DFT results

## ScNiBi2 in P4/nmm, on the lattice of GdNiBi2
PBEsol results
mean distance to the nearest neighbour: 2.870 Å
mean distance from the Sc site to its 13 nearest neighbours: 3.247 Å

## YScIn₆ in P4/mmm
PET-MAD-S 1.6 (machine-learned potential) results
elastic constant C44: 27.21 GPa
Poisson's ratio (Hill average): 0.311
longitudinal speed of sound in a polycrystal: 3.465 km/s
transverse speed of sound in a polycrystal: 1.815 km/s
elastic Debye temperature: 210.9 K

## AlInS2 in R3m
TPSSh results
computed band gap: 0.40 eV

## AgLi₂PSe₄ in I4̄2m
LDA results
volume: 22.1 Å³ per atom